Computed values

Li2Zr5Se8 (C2/m)
functional: DFT (r2SCAN)
ratio of the second-greatest to the greatest of the three principal plasma energies: 0.98
mean ε2 of the transitions between bands from 800 to 2500 nm: 19.4
mean absorption of a small sphere in water from 700 to 1350 nm: 15.7 μm² per μm³
mean absorption of a small sphere in water from 400 to 700 nm: 21.1 μm² per μm³